Within r²SCAN, a zirconium atom occupying a tantalum lattice site in trigonal TiSi3TaC5 (space group P3m1) (substituted fraction x = 1/4) is found to have an energy of substitution of 0.03 eV.

The (010) surface of HfPtSi2 (space group Pmn21) (17.1 Å film) was studied in DFT-LDA (remark: doubtful: it includes the strain energy of another functional's geometry), where its specific surface energy equals 2.07 J m⁻².

Zn substituting for S in GaS (space group R-3m) (1 in 14) was studied in rVV10, where its energy of substitution equals 3.58 eV.

orthorhombic Cu2Y3GdO8 (space group Amm2) was studied in GGA-PBEsol, where its mean Y–neighbor distance (4 nearest neighbors) equals 2.227 angstrom.

Within GGA-PBEsol, the (001) surface of Zr2CuGe4 (space group Cmcm) (7.5 Å film) is found to have a specific surface energy of 1.67 J m⁻².

A cobalt atom occupying a copper lattice site in 2H-copper aluminum oxide (space group P63/mmc) (substituted fraction x = 1/8) was studied in TASK, where its calculated width of the largest electronic gap close to E_F equals 0.990 eV and its calculated occupied-unoccupied gap equals 0.990 eV.

monoclinic AlGa3PN2As (space group Pm) was studied in r²SCAN0 (remark: doubtful: it includes the strain energy of another functional's geometry), where its enthalpy of mixing ΔH_mix from the Pm end members Ga3AlP3As and Ga3AlN3As equals 23.75 meV per atom.

Within HISS, a phosphorus atom occupying an oxygen lattice site (site 5 of 5) in monoclinic lutetium pyrosilicate (space group P21/m) (substituted fraction x = 1/28) is found to have a calculated occupied-unoccupied gap of 2.398 eV, a total magnetic moment per cell of 1 Bohr magnetons and a maximum local spin moment of 0.364 Bohr magnetons.